{"formula": "ordered Ga0.4Al0.6N", "sg": "Imm2", "case": "Sn dopant on an Al site (Sn_Al) (site 2 of 2), 1 of 15 replaced", "xc": "optB86b-vdW", "remark": "doubtful: it includes the strain energy of another functional's geometry", "ΔE_sub [eV]": 5.2}
{"formula": "Sn2GeSeTe2", "sg": "P3m1", "case": "P dopant on a Se site (P_Se) (next to 6 Sn), 1 of 6 replaced", "xc": "LDA", "remark": "doubtful: it includes the strain energy of another functional's geometry", "ΔE_sub [eV]": 0.8}
{"formula": "Bi2Ti4O11", "sg": "P-1", "case": "Se dopant on an O site (Se_O) (site 5 of 6), 1 of 22 replaced", "xc": "HSE06", "remark": "doubtful: the cells may differ in a second way, such as a distortion that only some of them made, so their differences needn't come from the stated change", "ΔE_sub [eV]": 4.9}
{"formula": "Ta2Si", "sg": "I4/mcm", "case": "Cd dopant on a Si site (Cd_Si), 1 of 8 replaced", "xc": "PET-MAD-S 1.6 (machine-learned potential)", "ΔE_sub [eV]": 3.8}
{"formula": "Mg3Cd3S4Te2", "sg": "P3m1", "case": "I dopant on a Te site (I_Te) (next to 1 Cd and 3 Mg), 1 of 8 replaced", "xc": "r²SCAN", "remark": "doubtful", "ΔE_sub [eV]": 0.7}
{"formula": "PdWP2", "sg": "P6_3/mmc", "case": "Se dopant on a P site (Se_P), 1 of 16 replaced", "xc": "r²SCAN", "ΔE_sub [eV]": 0.6}
{"formula": "pyrite-type PtP2", "case": "Ni dopant on a Pt site (Ni_Pt), 1 of 8 replaced", "xc": "SCAN", "remark": "doubtful: it includes the strain energy of another functional's geometry", "ΔE_sub [eV]": 1.6}
{"formula": "AgCuHgSiSe4", "sg": "I-4", "case": "Cd dopant on a Hg site (Cd_Hg), 1 of 4 replaced", "xc": "PBEsol", "ΔE_sub [eV]": -0.7}